{"formula": "ScMnPt6", "sg": "P4/mmm", "xc": "r²SCAN + spin-orbit coupling", "magnetic anisotropy constant [MJ/m³]": -1.11, "magnetic anisotropy energy [meV per magnetic atom]": -0.85, "spin magnetisation [T]": 0.44}
{"formula": "CaVMnP2", "sg": "I-4m2", "xc": "r²SCAN + spin-orbit coupling", "magnetic anisotropy constant [MJ/m³]": 0.44, "magnetic anisotropy energy [meV per magnetic atom]": 0.12, "magnetic anisotropy field [T]": 4.3, "magnetic hardness parameter": 2.90, "bound on the energy product [kJ/m³]": 13, "spin magnetisation [T]": 0.26}